DFT results

Compound	Space group	Method	Electron effective mass m* [m_0]
Cd2SePo	I-42d, No. 122	HSE	0.05